1. Bi3SbTe6 (R-3m), interstitial Li, an ordered alloy: DFT-HSE06 closest lithium–tellurium distance, charge state +1 2.90 Å
2. 2H-MoTe2, Li_i center: DFT-HSE06 closest lithium–tellurium distance, charge state 0 2.73 Å